At the DD-PBE0 on HSE06 geometries level, the Si_{Al}–Zr_{Al} pair in wurtzite aluminium nitride (charge +1, spin 1/2, about C1 symmetry, nucleus: Al with 4 N at 1.87 to 1.92 Å, 2.99 Å from the atom with the most spin) shows an aluminum-27 nuclear quadrupole coupling eQV_zz/h of -3.91 MHz and a Voronoi spin population of the atom of 0.013 electrons.